DFT results

Sc2SbS (Pnma)
functional: HSE
theoretical VBM–CBM gap: 0.00 eV

hexagonal Si1 Ti2 (P-62m, hexagonal)
functional: HSE
theoretical VBM–CBM gap: 0.00 eV

chalcopyrite-type zinc silicon phosphide
functional: HSE
theoretical VBM–CBM gap: 1.98 eV
observed: band gap 2.15 eV (chalcopyrite, single crystal, 77 K, pseudodirect, lowest of three valence bands, polarized optical absorption)

cubic Cs1 Cu3 Te3 (Pm-3n, cubic)
functional: HSE
theoretical VBM–CBM gap: 0.00 eV